MPB, on r²SCAN with the gap of HSE06 run on orthorhombic HfO6SnTh (Pna21, #33), gap: HSE06 finished: min. wavelength for anomalous dispersion (negative β_2) in a waveguide = 554 nm
MPB, on r²SCAN with the gap of HSE06 run on gallium monophosphide (remark: the shortest wavelength that was tried) finished: min. wavelength for anomalous dispersion (negative β_2) in a waveguide = 622 nm
MPB, on r²SCAN+rVV10 with the gap of G₀W₀@r²SCAN run on wurtzite beryllium selenide, gap: G0W0 finished: min. wavelength for anomalous dispersion (negative β_2) in a waveguide = 543 nm
MPB, on r²SCAN with the gap of HSE06 run on MgGa2SnO6 (R3) finished: min. wavelength for anomalous dispersion (negative β_2) in a waveguide = 599 nm
MPB, on r²SCAN with the gap of HSE06 run on Li2Te (P63/mmc) finished: min. wavelength for anomalous dispersion (negative β_2) in a waveguide = 754 nm
MPB, on r²SCAN with the gap of HSE06 run on cubic BeO3Th (Pm-3m, #221) finished: min. wavelength for anomalous dispersion (negative β_2) in a waveguide = 522 nm
MPB, on r²SCAN with the gap of HSE06 run on tetragonal Ca2GeMo2O12Th (I41/a, #88) finished: min. wavelength for anomalous dispersion (negative β_2) in a waveguide = 622 nm
MPB, on r²SCAN+rVV10 with the gap of HSE06 run on tetragonal Al4As5In (I-4, #82) finished: min. wavelength for anomalous dispersion (negative β_2) in a waveguide = 704 nm
MPB, on r²SCAN with the gap of HSE06 run on tetragonal thorium(IV) silicate (I41/amd, #141) finished: min. wavelength for anomalous dispersion (negative β_2) in a waveguide = 537 nm
MPB, on r²SCAN with the gap of HSE06 run on trigonal B22P3Se4 (P-3m1, #164) finished: min. wavelength for anomalous dispersion (negative β_2) in a waveguide = 511 nm
MPB, on r²SCAN with the gap of HSE06 run on tetragonal GeO4Sn (I41/a, #88) finished: min. wavelength for anomalous dispersion (negative β_2) in a waveguide = 691 nm
MPB, on r²SCAN with the gap of HSE06 run on monoclinic LiO18Sn5Sr3Y3 (P21/m, #11) finished: min. wavelength for anomalous dispersion (negative β_2) in a waveguide = 587 nm